First-principles data

Within mBEEF, a neutral Te-site vacancy (VTe) in Zr₃Te₂ [I4/mmm] (25-atom cell) is found to have a density of states within about 0.4 eV of the Fermi level of 0.735 states/eV per atom.
Within r2SCAN, B2 GaCo is found to have a density of states within about 0.4 eV of the Fermi level of 0.578 states/eV per atom.
A neutral Ta-site vacancy (VTa) in PtTaTe₅ [P2₁/m] (28-atom cell) was studied in rVV10, where its density of states within about 0.4 eV of the Fermi level equals 0.425 states/eV per atom.
Within mBEEF, In₂CoSc₃ [P4/mmm] is found to have a density of states within about 0.4 eV of the Fermi level of 0.450 states/eV per atom, a spin polarisation near the Fermi level of -12.91 % and a largest spin moment on one atom of 1.437 μB.
In substituting for Ge (5-fold site) in Y2TaPt4Ge3 [C222] (1 in 9) was studied in HSE06, where its density of states within about 0.4 eV of the Fermi level equals 0.432 states/eV per atom.
Within r2SCAN, Sb at the Si position (SbSi) (site 2 of 3) in Fe₁₁Si₅ [Pm3̄m] (20% Sb) is found to have a density of states within about 0.4 eV of the Fermi level of 0.625 states/eV per atom, a spin polarisation near the Fermi level of -40.21 %, a net spin moment of the cell of 23.92 μB and a largest spin moment on one atom of 2.868 μB.
Within PBEsol, Cu substituting for Pd (next to 3 Ag, 6 Pd and 5 Sc) in Sc3Pd4Ag [R-3m] (1 in 16) is found to have a density of states within about 0.4 eV of the Fermi level of 0.592 states/eV per atom.
Sr substituting for Lu in Ba2LuWO6 [Fm-3m] (1 in 4) was studied in HSE06, where its density of states within about 0.4 eV of the Fermi level equals 0.208 states/eV per atom.
Sn₂Mg [R32] was studied in HSE06 (remark: doubtful), where its density of states within about 0.4 eV of the Fermi level equals 0.379 states/eV per atom.
Ni at the Au position (NiAu) (site 3 of 4) in In₂CuAu₉ [P4/mmm] (1 in 18) was studied in r2SCAN, where its density of states within about 0.4 eV of the Fermi level equals 0.330 states/eV per atom.
Within r2SCAN, a neutral Al-on-Lu antisite in LuCuAl [P31m] (27-atom cell) is found to have a density of states within about 0.4 eV of the Fermi level of 0.445 states/eV per atom.
Within PBEsol, Ti5Zn4Ga [P4/mmm] is found to have a density of states within about 0.4 eV of the Fermi level of 0.937 states/eV per atom.
Neutral Pb on the Fe site (PbFe) in PbFe₂Ba₃O₉ [P3̄m1] (30-atom cell) was studied in OFR2, where its density of states within about 0.4 eV of the Fermi level equals 0.166 states/eV per atom, its spin polarisation near the Fermi level equals -18.26 %, its net spin moment of the cell equals 11.69 μB and its largest spin moment on one atom equals 3.238 μB.
Within r2SCAN, Sr substituting for Ba in BaSbAs [P21/m] (1 in 8) is found to have a density of states within about 0.4 eV of the Fermi level of 0.298 states/eV per atom.
Within HISS, Ta at the Zr position (TaZr) (site 3 of 3) in NbZrCN [P3m1] (1 in 12) is found to have a density of states within about 0.4 eV of the Fermi level of 0.199 states/eV per atom.
Within LDA, CrGeO4 [I41md] is found to have a density of states within about 0.4 eV of the Fermi level of 0.207 states/eV per atom, a spin polarisation near the Fermi level of 97.49 % and a largest spin moment on one atom of 1.951 μB.